When the Hf2 Ru1 W3(01-15) surface (R-3m) is calculated with r²SCAN, the electron work function is 4.06 eV.

When the (0001) surface of Co2GaGe2 (P-3m1) (no spin) is calculated with GGA-PBEsol, the electron work function is 4.74 eV.